Simulation summary

tetragonal Fe₂USi₂ (I4/mmm, tetragonal), +0.75% biaxial strain in the (001) plane | PBEsol (remark: without LO-TO splitting) | highest-frequency Γ mode without LO–TO splitting: 470 1/cm
orthorhombic ordered CaAl₁.₅Ga₂.₅ (Amm2, orthorhombic), +3% biaxial strain in the (010) plane | r2SCAN | first-shell Ga bond distance (max.): 2.647 Å | lattice strain perpendicular to the (010) planes: -2.109 %